Calculated properties

## TiCrC2 [R-3m]
WC results
density of states within about 0.2 eV of the Fermi energy: 0.475 states/eV per atom
mean magnitude of the group velocity on the Fermi surface: 2.906 10⁵ m/s

## Ag4Cu3Sn3 [Amm2], at 10 GPa
rev-vdW-DF2 results
density of states within about 0.2 eV of the Fermi energy: 0.312 states/eV per atom

## Cr [Im-3m]
WC results
density of states within about 0.2 eV of the Fermi energy: 0.681 states/eV per atom
mean magnitude of the group velocity on the Fermi surface: 5.449 10⁵ m/s
intraband plasma frequency ωp (isotropic average): 7.364 eV
ρ × λ (directional average): 5.716 10⁻¹⁶ Ω m²

## HfZrIn6 [I4mm]
PBEsol results
density of states within about 0.2 eV of the Fermi energy: 0.280 states/eV per atom

## ReSTe [P-6m2], at 8 GPa
LDA results
density of states within about 0.2 eV of the Fermi energy: 0.785 states/eV per atom
largest on-site spin moment: 0.000 μ_B

## TiSnS2Se2 [Pm]
PBE+D3(BJ) results
density of states within about 0.2 eV of the Fermi energy: 0.228 states/eV per atom

## vanadium disulfide (VS2), ultrathin sheet, +0.8% biaxial strain in its plane
r2SCAN results
remark: doubtful: a missing or small moment may come from starting with too little spin, or none
density of states within about 0.2 eV of the Fermi energy: 0.799 states/eV per atom
strain energy: 1.302 meV per atom
mean normal membrane stress (tension positive): 0.905 N/m

## GaNi2Cu [Fm-3m]
PBE results
density of states within about 0.2 eV of the Fermi energy: 0.585 states/eV per atom
mean magnitude of the group velocity on the Fermi surface: 4.891 10⁵ m/s

## PtIrSi [F-43m], on the lattice of PtNiSi
PBEsol results
density of states within about 0.2 eV of the Fermi energy: 0.688 states/eV per atom
mean magnitude of the group velocity on the Fermi surface: 3.848 10⁵ m/s

## L10 NiCu, -0.5% uniaxial strain along [110]
LDA results
remark: doubtful
density of states within about 0.2 eV of the Fermi energy: 1.080 states/eV per atom

## Ti2CrB2 [P4/mbm]
r2SCAN results
density of states within about 0.2 eV of the Fermi energy: 0.525 states/eV per atom

## Ru2IrNi [P2/m]
PBE results
density of states within about 0.2 eV of the Fermi energy: 1.300 states/eV per atom
mean magnitude of the group velocity on the Fermi surface: 3.694 10⁵ m/s

## CuCo7 [P4/mmm], -0.5% biaxial strain in the (001) plane
PBE results
density of states within about 0.2 eV of the Fermi energy: 1.131 states/eV per atom
spin polarization P close to the Fermi level: -73.10 %
largest on-site spin moment: 1.658 μ_B
strain energy: 0.387 meV per atom
half-trace of the in-plane stress tensor (compression negative): -1.115 GPa

## Mo3Fe3AlGe [Pm], +2.4% biaxial strain in the (010) plane
PBE results
density of states within about 0.2 eV of the Fermi energy: 0.723 states/eV per atom
spin polarization P close to the Fermi level: -4.49 %
largest on-site spin moment: 2.240 μ_B
strain energy: 13.96 meV per atom
half-trace of the in-plane stress tensor (compression negative): 6.678 GPa

## GaAlNAs [P-6m2]
r2SCAN results
remark: doubtful
density of states within about 0.2 eV of the Fermi energy: 0.100 states/eV per atom

## MgTaO3 [Pm-3m]
r2SCAN results
density of states within about 0.2 eV of the Fermi energy: 0.290 states/eV per atom